First-principles data

Calculations on BeCaF₄ (I4₁/amd) with DFT (r2SCAN) yield a shear modulus of 31 GPa and a Young's modulus of 82 GPa.
With DFT (r2SCAN), we obtain for TiTa2W5Hg (P4/nmm) a shear modulus of 93 GPa and a Young's modulus of 241 GPa.